## Ca4S3(10-11) (R-3m, #166), 3.4 Å thick film
PBEsol results
work function φ: 2.88 eV

## Co2P2O7 (C2/m), (110) surface, 5.0 Å film
PBEsol results
magnetization M: 0.55 μB per atom

## Ti6CN3(100) (P21/m, #11), 8.0 Å thick film
HSE06 results
remark: doubtful: it includes the strain energy of another functional's geometry
E_surf: 2.61 J/m^2

## LaNiGe2(110) (Pnma, #62), 9.0 Å thick film
r²SCAN results
E_surf: 1.11 J/m^2

## Y4ZnSe3 (Pm-3m, #221), Ni-on-Zn substitution (Ni_Zn), 1-in-4 replacement
HSE06 results
remark: doubtful: the moment doesn't fit the electron count, so bands are partly filled on this k-mesh
calculated E_LUMO − E_HOMO: 0.000 eV
total spin moment per cell: 1.755 μ_B
max. atomic spin moment ms: 0.114 μ_B

## PdNiGa (P4/nmm, #129), Al-on-Ga substitution (Al_Ga), 1-in-8 replacement
r²SCAN results
substitution energy E_sub: -0.41 eV

## Hf3Zr2C2N3 (Cm)
PBEsol results
density of states within about 0.4 eV of the Fermi energy: 0.242 states/eV per atom

## TaMo2Se6 (Cm, #8), 2D sheet, 1 monolayer
r2SCAN+D3(BJ) results
cleaving energy: 0.49 J/m^2